Simulation summary

PBEsol+DMFT gives TiMnPtIn (space group F-43m) a largest paramagnetic-state d-shell local moment at long times of 3.293 Bohr magnetons and a largest instantaneous d-shell magnetic moment of 3.467 Bohr magnetons.
PBEsol+DMFT predicts that GaCo4Ru3 (space group P4/mmm) (constrained to the Fe3Co4Ga lattice) has a largest paramagnetic-state d-shell local moment at long times of 0.709 Bohr magnetons, a largest instantaneous d-shell magnetic moment of 1.565 Bohr magnetons and a quasi-particle mass in units of the bare band mass of 1.979.